Task: estimate the rev-vdW-DF2 result for orthorhombic Sr$_{2}$IrN$_{3}$ in Immm, no. 71.
Answer: density 7.16 g/cc, formation energy ΔE$_{cp}$ relative to the most competing phases 189 meV per atom and Fermi-level density of states 0.75 per eV per atom